First-principles data

When InGaAlSb₃ (Imm2) (ε_biax = +2% in the (100) plane) is calculated with DFT-PBEsol, the lowest zone-center optical phonon frequency (negative if imaginary) is 43.75 cm⁻¹.